Calculated properties

EAM (force field) predicts that intermetallic Zr5Al3 [No. 140] (-2.25% uniaxial strain along [001]) has an average volume per atom of 21.4 Å^3/atom.

MS1 gives the ruthenium iridium oxide RuIrO4 [No. 31] an average volume per atom of 10.6 Å^3/atom.